Calculated properties

We ran rev-vdW-DF2//r2SCAN+rVV10 on the reaction Si-H* + Hf(NEtMe)4 → Si-Hf(NEtMe)3* + HNEtMe (Hf(NEtMe)4 = tetrakis(ethylmethylamido)hafnium) on H-terminated Si(110) (one H per top-layer Si atom) (lateral cell area: 1.25 nm²) (remark: r2SCAN+rVV10 missed its lab check on barriers; a higher saddle may lie on the way; crowded by its periodic images) and found that its E$_a$ from the adsorbed state is 0.72 eV.

When the reaction C8H18O3P* + H2 → OctPO3H2 + H* at a full inhibitor layer of octylphosphonic acid (bound by OctPO3H2 + OH* → PC8H18O3* + H2O; 4.1 per nm²) on a-SiO$_2$ with an OH site density of 4.1 sites/nm² (lateral cell area: 1.45 nm²) is calculated with r2SCAN+rVV10 (remark: this method missed its lab check on layers' densities and losses; one patch of a glass that a learned potential made; the reference surface relaxed to a lower form; the slab has a lower form), the E$_a$ from the adsorbed state is 1.63 eV, the transition-state energy relative to the separated reactants is 1.59 eV, the energy change of reaction from isolated reactants to adsorbed products is 0.97 eV, the reaction energy between isolated reactants and isolated products is 2.35 eV and the byproduct desorption energy, E$_{des}$ is 1.38 eV.

We ran RPBE//r2SCAN+rVV10 on the reaction MoCl5 → MoCl4* + Cl* on O-precovered Ru(0001) (θ = 0.25 ML, hcp hollows, 2×2 structure) (lateral cell area: 1.01 nm²) (remark: r2SCAN+rVV10 missed its lab check on barriers) and found that its E$_a$ from the adsorbed state is 0.07 eV and its transition-state energy relative to the separated reactants is -1.34 eV.

When the reaction C4H10O3P* + H* → C4H10 + HO3P* at a full inhibitor layer of butylphosphonic acid (bound by BuPO3H2 + OH* → PC4H10O3* + H2O; 1.4 per nm²) on a-WO$_3$ with 4.1 OH/nm² (W native oxide model) (lateral cell area: 1.46 nm²) is calculated with r2SCAN+rVV10 (remark: this method missed its lab check on layers' densities and losses; a lower path may exist; one patch of a glass that a learned potential made), the barrier height is 2.71 eV.